When the band of the O-H stretch of OH bonded to Si (2 modes per cell) at the reacting site before the step O-H* + Ru(EtCp)(dmpd) → O-Ru(EtCp)* + Hdmpd (dmpd = 2,4-dimethylpentadienyl) on (101) surface of α-cristobalite SiO2 with 4.9 Q³ silanols/nm² (A_cell = 1.6 nm²) is calculated with PBEsol (remark: not checked against measurements; rough, from few k-points), the infrared intensity per cell, sum of the two in-plane polarizations is 790 km/mol.
When the band of the Ge-Cl stretch of Cl bonded to Ge (one mode per cell) at the reacting site after the step SiH2Cl2(g) → SiH2Cl* + Cl* (at neighbouring atoms of two dimers in one row (bare Ge and bare Ge)) on H/Si(001)-(2×1) (fully covered apart from the reacting sites) (A_cell = 2.4 nm²) is calculated with r2SCAN+rVV10 (remark: not checked against measurements; this method's intensities are noisy on Si and Ge, and weak ones by twofold or more; the product may have lower forms), the IR intensity per cell with the field normal to the surface is 13 km/mol.
When the band of the rock of NH2 bonded to Si (2 modes per cell) at the reacting site before the step N-H* + SiMe2(NMe2)2 → N-SiMe2(NMe2)* + HNMe2 on β-Si3N4(0001) with surface densities of 6.0 nm⁻² for NH2 and 6.0 nm⁻² for NH (A_cell = 1.5 nm²) is calculated with rev-vdW-DF2 (remark: not checked against measurements; less sure, as it couples to atoms that were held), the IR intensity per cell with the field normal to the surface is 4.0 km/mol.
When the band of the O-H stretch of OH bonded to two Al (5 modes per cell) at the reacting site after the step O-H* + HfI4 → O-HfI3* + HI on hydroxylated α-Al2O3(0001) surface with 15.3 bridging OH groups per nm² (A_cell = 1.4 nm²) is calculated with PBEsol (remark: not checked against measurements; the product may have lower forms), the IR intensity per cell with the field normal to the surface is 190 km/mol.
We ran PBEsol on the band of the bend of OH bonded to two Hf (the 2nd highest in wavenumber of 4 such; one mode per cell) at the reacting site before the step (O)2HfCl2* + H2O → (O)2HfCl(OH)* + HCl (earlier: HfCl4 binds at O-H and loses Cl as HCl, then the grafted group loses Cl as HCl to another O-H) on hydroxylated m-HfO2(-111) with 2.3 terminal and 2.3 bridging OH groups per nm² (A_cell = 1.3 nm²) (remark: not checked against measurements) and found that its IR intensity per cell with the field normal to the surface is 4.2 km/mol.
We ran r2SCAN+rVV10 on the band of the Ge-H stretch of GeH bonded to three Ge (2 modes per cell) at the reacting site before the step H2S(g) → SH* + H* (at two bonded surface atoms (bare Ge and bare Ge)) on otherwise H-saturated Ge(110) surface (A_cell = 1.4 nm²) (remark: not checked against measurements; this method's intensities are noisy on Si and Ge, and weak ones by twofold or more) and found that its IR intensity per cell with the field normal to the surface is 36 km/mol.